With r2SCAN + Landauer transport, we obtain for the asymmetric 29° grain boundary (3 -1 0)/(-1 1 0) in δ-Ni2Si (remark: this method missed its lab check on pure metals' clean boundaries; may depend on the cell's size; a form of nearly equal energy has another resistance; may not be converged) a specific resistance of 2.28 fΩ m², a mean electron reflection probability (incident from the (3 -1 0) grain) of 59.5 %, a mean electron reflection probability (incident from the (-1 1 0) grain) of 61.3 % and a Landauer conductance per area of 0.2654 ×10¹⁵ S/m².

Calculations on the bcc Mo(110) / D513 Cu2Al3(11-20) junction (stacking from bottom to top, 11:2 coincidence cell, strain ≤ 2.3%, close-packed rows rotated by 9° from one crystal to the next) with PBEsol + Landauer transport (remark: the same calculation in r2SCAN missed its lab check on sharp joins of pure metals; an idealized interface; a lower structure may exist) yield a specific resistance of 2.07 fΩ m², a mean electron reflection probability (incident from the lower Mo) of 75.6 %, a mean electron reflection probability (incident from the upper Cu2Al3) of 50.6 % and a Landauer conductance per area of 0.3046 ×10¹⁵ S/m².